Computed values

* SiCl2N(C(CH3)(NCH3))(CH3) adsorbed on Ni/Si-terminated NiSi(010) (axes b < a < c): optB88-vdW//rev-vdW-DF2 (remark: the same calculation in rev-vdW-DF2 missed its lab check) formation energy (against CH4(g), NH3(g), SiH4(g), HCl(g) and H2(g)) -0.21 eV